crystal & symmetry & method & band center of the strongest IR absorption [1/cm] & band strength A of the most intense IR absorption [km/mol] & total IR intensity [km/mol] & highest infrared-active longitudinal optical mode frequency [1/cm] \\
\hline
Ca$_2$O$_6$SbY & Pc & r²SCAN & 384 & 730 & 7340 & 715 \\